First-principles data

Rh on Si's site at the Lomer edge dislocation in Si in Fd-3m (Burgers vector 1/2⟨110⟩, line along ⟨110⟩, glide plane (001), core structure: 5/7 ring, one defect per 15.4 Å of line) was studied in HSE06 on r2SCAN geometries (remark: the same calculation in r2SCAN missed its lab check; the crystal between the cell's cores is strongly sheared), where its E_b to the dislocation (E_b > 0 attractive), E_F at midgap, q_core = -1, q_bulk = +1 equals 0.96 eV, its binding energy to the dislocation in charge state +1 (positive = attractive) equals 0.42 eV, its binding energy to the dislocation in charge state 0 (positive = attractive) equals 0.72 eV and its binding energy to the dislocation in charge state -1 (positive = attractive) equals 1.28 eV.